{"formula": "MoSi2", "sg": "I4/mmm", "case": "cleavage fracture on (101) planes, C11b phase, cleavage between adjacent Si layers, interlayer spacing 0.98 Å", "xc": "RPBE on rescaled r2SCAN geometries", "remark": "not checked against measurements", "ideal work of separation to form two surfaces relaxed with (1×1) periodicity [J/m²]": 4.07, "ideal work of separation W_sep to create two unrelaxed surfaces [J/m²]": 4.36, "rigid-block cohesive strength estimated at the separation of maximum traction in r2SCAN [GPa]": 35.2}
{"formula": "CF3COOH adsorbate on a bare germanium (100) substrate, p(2×2) buckled-dimer surface", "case": "associative (non-dissociative) adsorption at 0.78 nm⁻²", "xc": "HSE06-D3//r2SCAN+rVV10", "remark": "the same calculation in r2SCAN+rVV10 missed its lab check", "energy of adsorption, negative when adsorption is favorable [eV]": -0.83}
{"formula": "gas-phase EI fragmentation pathway TiOI + e⁻ → TiO + I⁺ + 2e⁻", "xc": "r2SCAN-D4//ωB97X-D3(BJ)", "remark": "not checked against measurements; includes a large, rough spin-orbit shift", "0 K thermochemical threshold energy [eV]": 13.60}
{"formula": "the gas-phase reaction Sn(EtCp)2 → Sn(EtCp) + EtCp", "xc": "a collision-limit estimate on r2SCAN-D4//PBE0-D3(BJ)", "remark": "not checked against measurements", "log10(k∞,max/s⁻¹) at 200 °C": -6.5, "log10(k∞,max/s⁻¹) at 300 °C": -1.7, "log10(k∞,max/s⁻¹) at 400 °C": 1.6}
{"formula": "amorphous phase of In-Ga-Zn-O with 3:1:1 cation stoichiometry", "case": "In atom (bonded to 5 O at 2.11 to 2.23 Å), melt-quench model no. 3, without defects", "xc": "r2SCAN with semicore states", "remark": "such values missed their lab check, which had only other elements; a learned potential made the glass", "¹¹⁵In quadrupole coupling C_Q (eQV_zz/h) [MHz]": 200}
{"formula": "TiSi2", "sg": "Fddd", "case": "(110) surface, outer planes as cut: Si2/Ti2/Si2/Si2 at depths of 0.0/0.7/1.4/2.1 Å, axes: 4.8 × 8.3 × 8.5 Å", "xc": "optB88-vdW//rev-vdW-DF2", "remark": "not checked against measurements; in this method the crystal is unstable against its neighbouring phases", "surface formation energy [J/m²]": 2.24}
{"formula": "amorphous Ga-Zn oxide (Ga:Zn = 1:5)", "case": "Zn atom (bonded to 4 O; 2.39 Å from the defect) at interstitial H (charge +1; as a hydroxyl; nearest metals Zn at 2.4 Å, Zn at 2.6 Å, Zn at 2.6 Å, Zn at 3.0 Å and Ga at 3.0 Å)", "xc": "HSE06 on r2SCAN geometries", "remark": "such values missed their lab check; a learned potential made the glass", "⁶⁷Zn NMR quadrupolar coupling parameter C_Q [MHz]": -12.4}
{"formula": "P42/nmc-phase Hf0.5Zr0.5O2 whose cation sites are 18.8% Fe and whose O sites are 4.69% vacant, the vacancies compensating the dopant", "case": "fully relaxed Hf13Zr13Fe6O61 supercell, one special quasi-random structure", "xc": "r2SCAN+rVV10", "remark": "this method missed its lab check; the tetragonal cell is distorted, and is tetragonal only on average", "total energy relative to the ferroelectric orthorhombic phase (Pca21) [meV per formula unit]": -21.4}